Task: estimate the r2SCAN meta-GGA result for tetragonal HfNbMo2 (P4/mmm).
Answer: imaginary part of the dielectric constant due to interband transitions at 3 eV 19 and imaginary part of the dielectric constant due to interband transitions at 5 eV 16

Q: What does r2SCAN meta-GGA give for tetragonal Mg2Pd5Sb2 (P4/mmm)?
A: The imaginary part of the dielectric constant due to interband transitions at 0.5 eV is 37, the imaginary part of the dielectric constant due to interband transitions at 0.75 eV is 47, the imaginary part of the dielectric constant due to interband transitions at 1 eV is 59, the imaginary part of the dielectric constant due to interband transitions at 1.25 eV is 53, the imaginary part of the dielectric constant due to interband transitions at 1.5 eV is 33 and the imaginary part of the dielectric constant due to interband transitions at 2 eV is 16.

Q: What does r2SCAN meta-GGA give for orthorhombic BaCuAs2 (Fmm2)?
A: The imaginary part of the dielectric constant due to interband transitions at 0.5 eV is 21, the imaginary part of the dielectric constant due to interband transitions at 0.75 eV is 13, the imaginary part of the dielectric constant due to interband transitions at 1 eV is 10, the imaginary part of the dielectric constant due to interband transitions at 1.25 eV is 8.7, the imaginary part of the dielectric constant due to interband transitions at 1.5 eV is 7.7 and the imaginary part of the dielectric constant due to interband transitions at 2 eV is 3.8.

Q: What does r2SCAN+rVV10 give for tetragonal C8H4CuN4NiS4 (P42/mmc)?
A: The imaginary part of the dielectric constant due to interband transitions at 3 eV is 2.2 and the imaginary part of the dielectric constant due to interband transitions at 5 eV is 2.0.